Sn₂SeTe, 2D slab; sX-LDA; share of 589 nm light that the free film absorbs: 24.18 %; share of 193 nm light that the free film absorbs: 7.664 %